Calculated properties

Compound	Functional	Result
As-on-Si defect in atomic layer 4 (site 1, next to 4 Si atoms) of the Si/amorphous Ti₀.₅₀Si₀.₅₀ junction, wide sample 10	r2SCAN (VASP, relaxed)	bulk-to-site segregation energy -0.468 eV; ΔΦ_Bn -0.459 eV; dopant-induced volume change 1.15 Å3
Si-site Se at the junction of amorphous Ti₀.₅₀(Si,Ge)0.50 with Si₀.₅Ge₀.₅ (sample no. 2, layer 5, site no. 1, local environment: 2 Ge, 2 Si)	r2SCAN (VASP, relaxed, force limit: 0.01)	bulk-to-site segregation energy -0.281 eV; ΔΦ_Bn -0.509 eV; dopant-induced volume change 8.15 Å3
Ga for Si in plane 3 (site 4, with 4 Si as neighbours) at a contact of amorphous Ti0.50Si0.50 on Si, sample 14	HSE06 with spin–orbit coupling	bulk-to-site segregation energy -1.07 eV; ΔΦ_Bn 0.328 eV
S replacing Si at site 8, coordinated by 7 Ti and 3 Ge, in the amorphous layer of an a-Ti₀.₆₂(Si,Ge)0.38/Si₀.₅Ge₀.₅ contact (sample 1)	PET-MAD (a learned potential, unrelaxed)	bulk-to-site segregation energy -1.69 eV
Ga dopant occupying the Ge position surrounded by 7 Ti and 2 Si within amorphous Ti₀.₆₂(Si,Ge)0.38 in contact with Si₀.₅Ge₀.₅ (site 6 of sample 4)	HSE06 with spin–orbit coupling	bulk-to-site segregation energy -0.418 eV; ΔΦ_Bn -0.0207 eV
B-on-Si defect in atomic layer 4 (site 8, next to 4 Si atoms) of the Si/amorphous Ti₀.₅₀Si₀.₅₀ junction, wide sample 7	HSE06 with spin–orbit coupling	bulk-to-site segregation energy -0.656 eV; ΔΦ_Bn 0.378 eV
wide sample 2 of the Si₀.₅Ge₀.₅/amorphous Ti₀.₅₀(Si,Ge)0.50 interface with Sb in place of Si at site 1 of layer 5 (surrounded by 1 Ge and 3 Si)	r2SCAN (VASP, relaxed)	bulk-to-site segregation energy -0.583 eV; ΔΦ_Bn -0.440 eV; dopant-induced volume change 8.45 Å3
substitutional As on Si site 7 (4 Ti, 2 Ge and 2 Si neighbors) in the amorphous Ti₀.₃₃(Si,Ge)0.67 contact layer on Si₀.₅Ge₀.₅ (sample 4)	PET-MAD (a learned potential, unrelaxed)	bulk-to-site segregation energy -0.479 eV